r2SCAN-D4//ωB97X-D3(BJ) run on the gas-phase dissociative electron attachment e⁻ + TiF4(OMe2) → TiF3(OMe2)⁻ (as loosely held pieces) + F (remark: not checked against measurements; a ground state's spin is unsure) finished: minimum energy thermochemically required for the reaction at 0 K = 5.57 eV
PBE0-D3(BJ)//ωB97X-D3(BJ) run on gas-phase dissociative ionization e⁻ + Ge(iPr)Cl3 → Ge(iPr)Cl2 + Cl⁺ + 2 e⁻ (remark: not checked against measurements) finished: minimum energy thermochemically required for the reaction at 0 K = 16.93 eV
B2GP-PLYP-D3(BJ)//ωB97X-D3(BJ) run on the gas-phase dissociative ionization e⁻ + InCl3(CO) → InCl2(CO)⁺ + Cl + 2 e⁻ (remark: not checked against measurements) finished: minimum energy thermochemically required for the reaction at 0 K = 11.40 eV
ωB97M-V//ωB97X-D3(BJ) run on e + MgH(C2H3) → MgH + C₂H₃⁻ (dissociative attachment, gas phase) (remark: not checked against measurements) finished: minimum energy thermochemically required for the reaction at 0 K = 2.44 eV